Calculated properties

Q: What does r²SCAN+rVV10 give for NaSr₂Cd₂Sb₃ (Pnma, #62)?
A: The computed minimum direct energy gap is 0.52 eV and the bandgap calculated with spin–orbit coupling (SOC) is 0.36 eV.

Task: estimate the r²SCAN+rVV10 result for CsRbSiTeSe₂ (C2/m, #12).
Answer: computed minimum direct energy gap 2.16 eV and bandgap calculated with spin–orbit coupling (SOC) 1.93 eV

Task: estimate the HSE result for CsBi₃S₅ (Pnma, #62).
Answer: computed minimum direct energy gap 2.05 eV, bandgap calculated with spin–orbit coupling (SOC) 1.58 eV and computed direct gap Eg,dir with spin-orbit coupling included 1.65 eV

Q: What does HSE give for La₂GeBr₂ (R-3m, #166)?
A: The computed minimum direct energy gap is 0.86 eV and the bandgap calculated with spin–orbit coupling (SOC) is 0.68 eV.